{"formula": "SiO2", "sg": "Ibam", "case": "H substituting for O (site 1 of 2), 1 in 36", "xc": "PBEsol+D3(BJ)", "net magnetic moment of the simulation cell (spin only) [μ_B]": 1, "highest spin magnetic moment among all atomic sites [μ_B]": 0.268}
{"formula": "cinnabar-type mercury selenide", "sg": "No. 154", "case": "Pb_{Hg} center, 1-in-12 replacement", "xc": "PET-OMat-S (machine-learned potential)", "remark": "doubtful: it includes the strain energy of another functional's geometry", "energy of substitution [eV]": -0.3}